Computed values

zinc tantalate (space group P42/mnm), -1.5% uniaxial strain along [001] / r2SCAN / average lateral strain 0.528 %
1T-VSe2 (space group P-3m1), +1% uniaxial strain along [0001] / r2SCAN+D3(BJ) / average lateral strain -0.103 %
Ba3Sc2Cu2O5S2 (space group I4/mmm), -1.5% uniaxial strain along [001] / r2SCAN / average lateral strain 0.365 %
Ga2Al5As2Sb5 (space group R3m), +1.2% uniaxial strain along [0001] / HSE06 / average lateral strain -0.232 %
tantalum tetratelluride (space group P4/mcc), +0.8% uniaxial strain along [001] / r2SCAN / average lateral strain -0.076 %
chalcopyrite magnesium silicon nitride, +4.5% uniaxial strain along [110] / r2SCAN / average lateral strain -1.733 %
In7N2P4As (space group R3m), -1.5% uniaxial strain along [11-20] / r2SCAN / average lateral strain 0.440 %
SrCaLa4In2N2 (space group I4/mmm), +2.4% uniaxial strain along [110] / r2SCAN / average lateral strain -0.567 %
r-BN (space group R3m), -2% uniaxial strain along [11-20] / r2SCAN+rVV10 / average lateral strain 0.186 %
BaRh2Sn (space group R-3m), -1.5% uniaxial strain along [0001] / r2SCAN / average lateral strain 0.168 %
SiTe2 (space group I-42d), +0.8% uniaxial strain along [001] / r2SCAN / average lateral strain -0.393 %
1T-TaS2 (space group P-3m1), +2.4% uniaxial strain along [11-20] / r2SCAN+D3(BJ) / average lateral strain -0.481 %
magnesite (magnesium carbonate) (space group R-3c), -4.5% uniaxial strain along [1-100] / r2SCAN / average lateral strain 1.339 %
CaCd2Zn2Te5 (space group R3m), -0.75% uniaxial strain along [0001] / HSE06 / average lateral strain 0.228 %
InFeB2O6 (space group R-3), -1% uniaxial strain along [11-20] / HSE06 (remark: not the ground state) / average lateral strain 0.337 %
greenockite (cadmium sulfide), +3% uniaxial strain along [0001] / r2SCAN / average lateral strain -0.963 %
Sn2Ge2SSe3 (space group R3m), +0.75% uniaxial strain along [11-20] / r2SCAN / average lateral strain -0.373 %
YTeH (space group P-6m2), -1.2% uniaxial strain along [0001] / r2SCAN / average lateral strain 0.261 %
Mg2CdZnO4 (space group R-3m), +2% uniaxial strain along [0001] / PBEsol / average lateral strain -0.496 %
LaIrZn (space group P-6m2), +1.6% uniaxial strain along [1-100] / r2SCAN / average lateral strain -0.781 %
MnPtCu2 (space group I4/mmm), +1.5% uniaxial strain along [110] / r2SCAN / average lateral strain -0.504 %
Zr2PdAl3 (space group R-3m), -1.5% uniaxial strain along [1-100] / r2SCAN / average lateral strain 0.335 %
SrRuTeO6 (space group P312), -1.6% uniaxial strain along [0001] / HSE06 / average lateral strain 0.245 %
Si5C3 (space group I-42m), -1.5% uniaxial strain along [001] / r2SCAN / average lateral strain 0.390 %
HfTiSe2Te2 (space group P-3m1), +1% uniaxial strain along [11-20] / r2SCAN+D3(BJ) / average lateral strain -0.202 %
Al5C3N (space group P63mc), -0.5% uniaxial strain along [11-20] / r2SCAN / average lateral strain 0.107 %
CdZn4Se2Te3 (space group R3m), -2% uniaxial strain along [1-100] / HSE06 / average lateral strain 0.578 %
AuIrS2 (space group R-3m), +1% uniaxial strain along [0001] / HSE06 / average lateral strain -0.366 %
zircon-type yttrium orthovanadate, +1.5% uniaxial strain along [001] / r2SCAN / average lateral strain -0.435 %
ScGaAl2N4 (space group P-42m), -4.5% uniaxial strain along [001] / r2SCAN / average lateral strain 1.817 %
Cd5S3Se2 (space group I-4m2), -1% uniaxial strain along [001] / HSE06 / average lateral strain 0.416 %
chalcopyrite cadmium germanium phosphide (space group I-42d), -0.5% uniaxial strain along [001] / HSE06 / average lateral strain 0.174 %